Calculated properties

Calculations on BaAg2PbSSe3 (space group Cm) (at the lattice parameters of BaAg2GeSSe3) with r2SCAN meta-GGA yield a R(589 nm) of 18.23 %, a n(589 nm) of 2.260, a 589 nm extinction coefficient of 0.653, a n(193 nm) of 1.748 and a 193 nm extinction coefficient of 1.794. Calculations on BF2 (space group P42/mnm) with r²SCAN+rVV10 yield a R(589 nm) of 6.413 %, a n(589 nm) of 0.612, a 589 nm extinction coefficient of 0.131, a n(193 nm) of 1.171 and a 193 nm extinction coefficient of 0.159. Calculations on lead iron tantalate (space group P4/mmm) with r2SCAN meta-GGA (remark: not the ground state) yield a R(589 nm) of 22.76 %, a n(589 nm) of 2.824, a 589 nm extinction coefficient of 0.045, a n(193 nm) of 2.064 and a 193 nm extinction coefficient of 1.933. With r2SCAN meta-GGA, we obtain for LiRuPb2O6 (space group I4/m) a R(589 nm) of 41.91 %, a n(589 nm) of 2.159, a 589 nm extinction coefficient of 2.211, a n(193 nm) of 2.548 and a 193 nm extinction coefficient of 1.382. With r2SCAN meta-GGA, we obtain for Fe6GaGe (space group P-6m2) a R(589 nm) of 56.72 % and a n(193 nm) of 2.010. With r2SCAN meta-GGA, we obtain for MoRu4Cu (space group I422) a R(589 nm) of 65.13 %, a n(589 nm) of 4.550, a 589 nm extinction coefficient of 4.625, a n(193 nm) of 0.922 and a 193 nm extinction coefficient of 2.627. With SCAN, we obtain for Hg5Sn2S7 (space group C2/m) (at 2 GPa) a R(589 nm) of 31.66 %, a n(589 nm) of 2.607, a 589 nm extinction coefficient of 1.499, a n(193 nm) of 1.174 and a 193 nm extinction coefficient of 1.630. Calculations on Ni2In-type strontium fluoride (pressurized to 6 GPa) with HSE06+BSE yield a R(589 nm) of 6.071 %, a n(589 nm) of 1.654, a n(193 nm) of 1.890 and a 193 nm extinction coefficient of 0.000. In experiments on SrF2 (Fm-3m) at ambient pressure, the refractive index is 1.442 (at 589 nm, 298 K). Calculations on wolframite-type MnMoO4 (space group P2/c) with GGA-PBEsol (remark: not the ground state) yield a R(589 nm) of 23.31 %, a n(589 nm) of 2.056, a 589 nm extinction coefficient of 1.177, a n(193 nm) of 1.652 and a 193 nm extinction coefficient of 1.271. Experiment gives MnMoO4 (C2/m) a refractive index of 2.11 (mean index, strongly birefringent). With r2SCAN meta-GGA, we obtain for rhombohedral graphite (carbon) (space group R-3m) (under uniaxial strain of +2% in the [0001] direction) a R(589 nm) of 26.89 %, a n(589 nm) of 2.501, a 589 nm extinction coefficient of 1.194, a n(193 nm) of 0.836 and a 193 nm extinction coefficient of 0.618. When unstrained C (diamond, Fd-3m) is measured, the refractive index is 2.4 (293 K). Calculations on In2GaP2As (space group Immm) (pressurized to 20 GPa) with TASK yield a R(589 nm) of 25.61 %, a n(589 nm) of 2.852, a n(193 nm) of 1.057 and a 193 nm extinction coefficient of 2.486. With r2SCAN meta-GGA, we obtain for magnesium metasilicate post-perovskite (space group Cmcm) (-2% equibiaxial strain in (001)) a R(589 nm) of 7.482 %, a n(589 nm) of 1.753, a 589 nm extinction coefficient of 0.000, a n(193 nm) of 1.942 and a 193 nm extinction coefficient of 0.007. In the lab, unstrained MgSiO3 (clinoenstatite) shows a refractive index of 1.66 (at 589 nm, single listed index). With r2SCAN meta-GGA, we obtain for PtCo8 (space group I4/mmm) a R(589 nm) of 64.85 %, a n(589 nm) of 2.494, a 589 nm extinction coefficient of 4.022, a n(193 nm) of 1.271 and a 193 nm extinction coefficient of 1.786. Calculations on HgSn2Se3 (space group I4/mmm) with TASK yield a R(589 nm) of 49.45 %, a n(589 nm) of 4.243, a 589 nm extinction coefficient of 2.466, a n(193 nm) of 1.091 and a 193 nm extinction coefficient of 1.674. Calculations on ZrCuGe (space group P4/nmm) with r2SCAN meta-GGA yield a R(589 nm) of 47.46 %, a n(589 nm) of 3.598, a 589 nm extinction coefficient of 2.500, a n(193 nm) of 2.054 and a 193 nm extinction coefficient of 2.215. With DFT-LDA, we obtain for CaZn2As2 (space group P4/nmm) a R(589 nm) of 49.54 %, a n(589 nm) of 3.365, a 589 nm extinction coefficient of 2.761, a n(193 nm) of 1.247 and a 193 nm extinction coefficient of 2.020. Calculations on Nb5Mn4Co (space group P4/mmm) with GGA-PBEsol yield a R(589 nm) of 67.01 %, a n(589 nm) of 4.746, a 589 nm extinction coefficient of 4.952, a n(193 nm) of 0.799 and a 193 nm extinction coefficient of 2.844. Calculations on AuZn5 (space group P-62m) with GGA-PBEsol yield a R(589 nm) of 72.20 %, a n(589 nm) of 3.428, a 589 nm extinction coefficient of 5.451 and a 193 nm extinction coefficient of 1.852. Calculations on Hg3ZnS3Te (space group Pm) with GGA-PBEsol yield a R(589 nm) of 29.50 %, a n(589 nm) of 3.253, a 589 nm extinction coefficient of 0.606, a n(193 nm) of 1.991 and a 193 nm extinction coefficient of 2.012. Calculations on CsAgBr2I (space group I4/mmm) with GGA-PBEsol yield a R(589 nm) of 10.50 %, a n(589 nm) of 0.938, a 589 nm extinction coefficient of 0.660, a n(193 nm) of 2.296 and a 193 nm extinction coefficient of 0.897. With GGA-PBEsol, we obtain for V2Ag5 (space group I4/mmm) a R(589 nm) of 66.20 %, a n(589 nm) of 2.243, a 589 nm extinction coefficient of 4.003, a n(193 nm) of 1.024 and a 193 nm extinction coefficient of 1.604. With r2SCAN meta-GGA, we obtain for Hg8S6TeSe (space group Pm) a R(589 nm) of 26.51 %, a n(589 nm) of 2.990, a 589 nm extinction coefficient of 0.595, a n(193 nm) of 2.466 and a 193 nm extinction coefficient of 1.566. Calculations on PdAuAg2Si6 (space group P2) with GGA-PBEsol yield a R(589 nm) of 67.36 %, a n(589 nm) of 3.249, a 589 nm extinction coefficient of 4.665, a n(193 nm) of 0.963 and a 193 nm extinction coefficient of 2.178. With r2SCAN meta-GGA, we obtain for PdNi2B (space group Cmcm) (+0.5% equibiaxial strain in (001)) a R(589 nm) of 63.68 %, a n(589 nm) of 2.240, a 589 nm extinction coefficient of 3.764, a n(193 nm) of 1.546 and a 193 nm extinction coefficient of 1.777. Calculations on Pt2Co3Rh (space group Pmm2) with r2SCAN meta-GGA yield a R(589 nm) of 68.47 %, a n(589 nm) of 2.688, a 589 nm extinction coefficient of 4.527, a n(193 nm) of 1.167 and a 193 nm extinction coefficient of 1.699. Calculations on Ca3Ga2O6 (space group I4/mmm) (under uniaxial strain of +1% in the [100] direction) with HSE06 hybrid DFT yield a R(589 nm) of 9.326 %, a n(589 nm) of 1.879, a 589 nm extinction coefficient of 0.000, a n(193 nm) of 2.174 and a 193 nm extinction coefficient of 0.235. With GGA-PBEsol, we obtain for Hg3S2Se (space group P-4m2) a R(589 nm) of 32.32 %, a n(589 nm) of 3.270, a n(193 nm) of 2.205 and a 193 nm extinction coefficient of 1.407. Calculations on silver oxide (space group Imma) with GGA-PBEsol yield a R(589 nm) of 31.52 %, a n(589 nm) of 3.202, a 589 nm extinction coefficient of 1.023, a n(193 nm) of 1.476 and a 193 nm extinction coefficient of 1.283. In the lab, Ag2O (Pn-3m) shows a refractive index of 2.7. Calculations on cerium fluorosulfide (space group P4/nmm) with r2SCAN meta-GGA yield a R(589 nm) of 19.20 %, a n(589 nm) of 2.559, a 589 nm extinction coefficient of 0.050, a n(193 nm) of 2.793 and a 193 nm extinction coefficient of 1.357. In the lab, it shows a refractive index of 2.03 (tetragonal, PbFCl type, least principal value, immersion). With GGA-PBEsol, we obtain for FePt2Ni3 (space group Pmmm) (pressurized to 4 GPa) a R(589 nm) of 70.65 %, a n(589 nm) of 2.423, a 589 nm extinction coefficient of 4.615, a n(193 nm) of 1.318 and a 193 nm extinction coefficient of 1.684. With GGA-PBEsol, we obtain for Mg2Y3 (space group P4/mmm) (at 6 GPa) a R(589 nm) of 56.52 %, a 589 nm extinction coefficient of 3.398 and a 193 nm extinction coefficient of 1.671. Calculations on AlB2-type tantalum diboride (space group P6/mmm) (-1.5% equibiaxial strain in (10-10)) with r2SCAN meta-GGA yield a R(589 nm) of 69.26 %, a n(589 nm) of 2.080, a 589 nm extinction coefficient of 4.193, a n(193 nm) of 2.268 and a 193 nm extinction coefficient of 2.064.